[CAM-B3LYP+SOC] ordered In0.75Ga0.25P0.75Sb0.25 [Pm, no. 6]: atomic volume = 26 Å³ per atom
[DFT (r2SCAN)] SmTlSe2 [R-3m, no. 166]: formation energy = -1.5 eV atom⁻¹
[mBEEF] Ca4PAsO [I4mm, no. 107]: formation energy = -1.9 eV atom⁻¹
[DFT (r2SCAN)] Co2PdPt5 [I4/mmm, no. 139], uniaxial [001] strain of +1.2%: computed Eg = 0.0 eV
[rVV10] ScBrCl2 [P1]: atomic volume = 27 Å³ per atom
[mBEEF] BaRaTe6 [P-4]: formation energy = -1.0 eV atom⁻¹
[DFT (PBEsol)] InGa5P3Sb3 [P3m1, no. 156], keeping the InGa5P3As3 lattice: computed Eg = 0.0 eV
[AM05] Zr2AgAl3 [R-3m]: atomic volume = 18 Å³ per atom
[hybrid DFT (HSE06)] ordered Hg0.5Cd0.5Se [Pmc21, no. 26]: atomic volume = 29 Å³ per atom
[hybrid DFT (HSE06)] RbKCsTiOF5 [Imm2, no. 44]: atomic volume = 21 Å³ per atom
[SevenNet-0 (machine-learned potential)] LiCa4Ga3N6 [Im-3m, no. 229]: atomic volume = 16 Å³ per atom
[DFT (PBEsol)] Sc2AlHg [Fm-3m, no. 225]: formation energy = -0.5 eV atom⁻¹